Calculated properties

r2SCAN+rVV10 run on amorphous HfF4, reaction Hf* + 4 F* + C2H6(g) → Hf vacancy + HfF3(C2H5)(g) + HF(g) at a top Hf atom (originally bonded to 6 F), simulation cell with a 1.39 nm² cross-section parallel to the surface (remark: this method missed its lab check on which materials etch; one site of one small amorphous model) finished: overall reaction energy per atom removed = 5.34 eV
HSE06-D3(BJ)//r2SCAN+rVV10 run on HfF4 (100), reaction Hf* + 4 F* + 4 H2(g) → Hf vacancy + HfH4(g) + 4 HF(g) at a top Hf atom (originally bonded to 6 F), simulation cell with a 1.52 nm² cross-section parallel to the surface (remark: r2SCAN+rVV10 missed its lab check on which materials etch) finished: overall reaction energy per atom removed = 12.04 eV
HSE06-D3(BJ)//r2SCAN+rVV10 run on chlorine-terminated m-HfO2(-111) with a Cl surface density of 9.2 nm⁻², reaction Hf* + 4 Cl* + 2 CH4(g) → Hf vacancy + HfCl2(CH3)2(g) + 2 HCl(g) at a top Hf atom (originally bonded to 4 O and 3 Cl), simulation cell with a 1.31 nm² cross-section parallel to the surface (remark: r2SCAN+rVV10 missed its lab check on which materials etch; includes the strain of a crowded layer; may include a rearrangement of the surface) finished: overall reaction energy per atom removed = 6.08 eV
RPBE//r2SCAN+rVV10 run on (01-12)-oriented Cr2O3 with a clean surface, reaction Cr* + 3 Hacac(g) → Cr vacancy holding 3 H + Cr(acac)3(g) at a top Cr atom (originally bonded to 5 O), simulation cell with a 1.32 nm² cross-section parallel to the surface (remark: r2SCAN+rVV10 missed its lab check on which materials etch) finished: overall reaction energy per atom removed = -1.28 eV
rev-vdW-DF2//r2SCAN+rVV10 run on fluorinated (0001)-oriented alpha-phase Al2O3, fluorine areal density 15.3×10¹⁴ cm⁻², reaction Al* + 3 F* + 3 HBr(g) → Al vacancy + AlBr3(g) + 3 HF(g) at a top Al atom (originally bonded to 3 O and 3 F), simulation cell with a 1.37 nm² cross-section parallel to the surface (remark: r2SCAN+rVV10 missed its lab check on which materials etch) finished: overall reaction energy per atom removed = 4.74 eV
RPBE//r2SCAN+rVV10 run on bulk crystalline AlF3 in R-3c, etch reaction AlF3(s) + 2 HBr(g) → AlFBr2(g) + 2 HF(g) (remark: only r2SCAN+rVV10 has a lab check's verdict) finished: overall reaction energy per atom removed = 2.20 eV
RPBE//r2SCAN+rVV10 run on fluorine-terminated bixbyite-type In2O3(111) with a F surface density of 3.4 nm⁻², reaction In* + 3 F* + Zn(C2H5)2(g) → In vacancy + InF2(C2H5)(g) + ZnF(C2H5)(g) at a top In atom (originally bonded to 3 O and 3 F), simulation cell with a 1.78 nm² cross-section parallel to the surface (remark: r2SCAN+rVV10 missed its lab check on which materials etch) finished: overall reaction energy per atom removed = 3.04 eV
r2SCAN+rVV10 run on β-ZrF4 (100) surface, reaction Zr* + 4 F* + 3 NH3(g) → Zr vacancy + ZrF(NH2)3(g) + 3 HF(g) at a top Zr atom (originally bonded to 6 F), simulation cell with a 1.54 nm² cross-section parallel to the surface (remark: this method missed its lab check on which materials etch) finished: overall reaction energy per atom removed = 7.33 eV